According to optB88-vdW, NbMo3S3Se5 (Cm) (remark: doubtful: the average over energy may be far from the value at the Fermi level itself, and can even change the other way) has an average DOS within approximately ±0.4 eV of the Fermi level of 0.343 states/eV per atom. According to GAM, the V$_{Ag}^{0}$ defect (site 3 of 5) in PdAu$_{3}$Ag$_{5}$Sn$_{3}$ (P3m1, #156) (48-atom cell) has an average DOS within approximately ±0.4 eV of the Fermi level of 0.340 states/eV per atom. According to r²SCAN, Hg substituting for In in InBi (P-6m2) (1 in 18) (remark: doubtful: the cells may differ in a second way, such as a distortion that only some of them made, so their differences needn't come from the stated change) has an average DOS within approximately ±0.4 eV of the Fermi level of 0.458 states/eV per atom. At the r²SCAN+SOC level, the Sb$_{Nb}$ defect in a sheet of HfNb$_{2}$Se$_{6}$ (1 in 6) shows an average DOS within approximately ±0.4 eV of the Fermi level of 0.380 states/eV per atom. According to PBEsol, Hf$_{3}$Rh$_{4}$Ni (P4/mmm, #123) has an average DOS within approximately ±0.4 eV of the Fermi level of 0.656 states/eV per atom. According to LDA, Hf$_{2}$AgCu (P4mm, #99) has an average DOS within approximately ±0.4 eV of the Fermi level of 0.522 states/eV per atom. At the PBEsol level, Ga substituting for Al in Pt2CuAl (I4/mmm) (1 in 8) shows an average DOS within approximately ±0.4 eV of the Fermi level of 0.257 states/eV per atom. At the WC level, the Ni$_{Ru}^{0}$ defect in RuPt$_{2}$NiAl$_{4}$ (I4/mmm, #139) (32-atom cell) shows an average DOS within approximately ±0.4 eV of the Fermi level of 0.388 states/eV per atom. At the r²SCAN+SOC level, the Pb$_{Sn}$ defect in TiPt$_{6}$Sn (P4/mmm, #123) (1 in 4) shows an average DOS within approximately ±0.4 eV of the Fermi level of 0.404 states/eV per atom. According to LDA, Ca$_{2}$AgZn$_{5}$ (P2$_{1}$/m, #11) has an average DOS within approximately ±0.4 eV of the Fermi level of 0.480 states/eV per atom. At the HSE06 level, Zr$_{3}$Zn$_{2}$O (P4$_{1}$32, #213) shows an average DOS within approximately ±0.4 eV of the Fermi level of 0.636 states/eV per atom. At the r²SCAN+SOC level, NiCo$_{2}$Ge$_{2}$ (Pmma, #51) shows an average DOS within approximately ±0.4 eV of the Fermi level of 0.641 states/eV per atom. At the r²SCAN+SOC level, Mo$_{2}$Ir$_{3}$B$_{5}$ (Imm2, #44) shows an average DOS within approximately ±0.4 eV of the Fermi level of 0.343 states/eV per atom. According to BLYP, Mg$_{6}$InAl (P4/mmm, #123) has an average DOS within approximately ±0.4 eV of the Fermi level of 0.415 states/eV per atom. At the LDA level, Sc$_{8}$Ru$_{2}$ZnCu (I4/mmm, #139) shows an average DOS within approximately ±0.4 eV of the Fermi level of 1.099 states/eV per atom. According to LDA, the V$_{Ru}^{0}$ defect in LaYRu$_{4}$ (F$\bar{4}$3m, #216) (24-atom cell) has an average DOS within approximately ±0.4 eV of the Fermi level of 1.294 states/eV per atom.